We ran r2SCAN on Sc5SbTe4 in I4/m, #87 and found that its width of the hyperbolic range of photon energy is 0.00 eV, its chroma C* is 8, its lightness L* is 57, its redness a* is 2, its yellowness b* is -7 and its least plasma energy over polarisations is 4.41 eV.

When Nb2TiC in Cmmm, #65 is calculated with r2SCAN, the width of the hyperbolic range of photon energy is 0.00 eV, the chroma C* is 4, the lightness L* is 77.2, the redness a* is 2, the yellowness b* is -4 and the least plasma energy over polarisations is 2.54 eV.